Calculated properties

At the HISS level, a Ga dangling bond (backed by three N) with Mg in place of the Ga near the interface of HfO2 on GaN(0001) (0.7 Å into the GaN from its (0001) gallium-face interface with HfO₂ (interface 1)) (remark: one site in one model; a hybrid's energy for a metal is a doubtful reference; not checked against measurements) shows a passivation reaction energy (negative if exothermic) exchanging atoms with hcp Mg and α-Ga (Fermi level at mid-gap of GaN) of -0.65 eV.